Simulation summary

Calculations on the (11-20) surface of RbPdF6 [R-3m] (7.7 Å film) with PET-MAD-S 1.6 (machine-learned potential) yield a surface formation energy of 0.1 J m-2.
With vdW-DF3-opt2, we obtain for the (110) surface of Y3PdAg2 [P4/mmm] (7.5 Å film) (remark: doubtful: it includes the strain energy of another functional's geometry) a surface formation energy of 1.2 J m-2.
Calculations on the (110) facet of CaCuGaLa [#216] (t<sub>film</sub> = 7.7 Å) with HSE06 (remark: doubtful: it includes the strain energy of another functional's geometry) yield a surface formation energy of 0.8 J m-2.
With r2SCAN+D4, we obtain for the (010) facet of LaPTe [#62] (t<sub>film</sub> = 4.0 Å) a surface formation energy of 0.7 J m-2.
With HSE06, we obtain for the (10-10) facet of BaGa<sub>4</sub>Pt<sub>2</sub>Rh [#166] (t<sub>film</sub> = 4.9 Å) (remark: doubtful: it includes the strain energy of another functional's geometry) a surface formation energy of 1.1 J m-2.
With r²SCAN, we obtain for the (001) facet of C<sub>3</sub>Ti<sub>2</sub>W<sub>2</sub> [#12] (t<sub>film</sub> = 10.3 Å) a surface formation energy of 2.8 J m-2.
With r²SCAN, we obtain for the (110) surface of V5RhPt4 [P4/mmm] (7.6 Å film) a surface formation energy of 2.9 J m-2.
Calculations on the (0001) facet of Al<sub>4</sub>CuIr<sub>2</sub> [#166] (t<sub>film</sub> = 13.3 Å) with r²SCAN yield a surface formation energy of 1.6 J m-2.
With vdW-DF2, we obtain for the (100) facet of BPdPt<sub>2</sub> [#63] (t<sub>film</sub> = 8.4 Å) (remark: doubtful: it includes the strain energy of another functional's geometry) a surface formation energy of 1.1 J m-2.
With HSE06, we obtain for the (010) facet of BiCuS<sub>2</sub> [#43] (t<sub>film</sub> = 9.7 Å) (remark: doubtful: the cells may differ in a second way, such as a distortion that only some of them made, so their differences needn't come from the stated change) a surface formation energy of 0.0 J m-2.
Calculations on the (11-20) facet of HfIr<sub>2</sub>Sc<sub>2</sub> [#164] (t<sub>film</sub> = 8.9 Å) with LDA (remark: doubtful: it includes the strain energy of another functional's geometry) yield a surface formation energy of 1.9 J m-2.
Calculations on the (0001) facet of Al<sub>2</sub>ScSi<sub>2</sub> [#164] (t<sub>film</sub> = 12.3 Å) with HSE12 (remark: doubtful: it includes the strain energy of another functional's geometry) yield a surface formation energy of 1.0 J m-2.
Calculations on the (101) facet of Ga<sub>10</sub>PdSr<sub>2</sub> [#139] (t<sub>film</sub> = 12.9 Å) with HSE06 (remark: doubtful: it includes the strain energy of another functional's geometry) yield a surface formation energy of 0.9 J m-2.
With HSE06, we obtain for the (001) facet of Ge<sub>2</sub>La<sub>3</sub>Ni<sub>3</sub> [#63] (t<sub>film</sub> = 7.9 Å) (remark: doubtful: it includes the strain energy of another functional's geometry) a surface formation energy of 1.1 J m-2.
Calculations on the (100) facet of CdO<sub>3</sub>Zn<sub>2</sub> [#119] (t<sub>film</sub> = 6.6 Å) with WC (remark: doubtful: it includes the strain energy of another functional's geometry) yield a surface formation energy of 1.1 J m-2.
With SOGGA, we obtain for the (100) facet of Ba<sub>3</sub>GeO [#62] (t<sub>film</sub> = 7.5 Å) (remark: doubtful: it includes the strain energy of another functional's geometry) a surface formation energy of 0.4 J m-2.